According to HSE06 ΔSCF on r2SCAN+rVV10 geometries, a surface Zr atom (bonded to 6 O, and to Cl of the adsorbate; 1.6 Å below the adsorbate-free surface's top heavy atom; one of 2 alike) beside reacted Si(nPr)Cl3 (split into C3H7Cl2Si (on O and Zr) and Cl (on Zr)) on ZrO2(-111) (monoclinic, hydroxylated, bridging OH at 4.5 nm⁻²) (at a coverage of 0.75/nm²) (remark: its lab check passed, but had no case like this; its calibration, in a metal, may not carry over; other products may be lower; less sure for a transition metal in a compound) has a binding energy E_b of the zirconium 3d5/2 level with respect to the vacuum level of the surface without adsorbates (calibrated to one measured line) of 186.23 eV.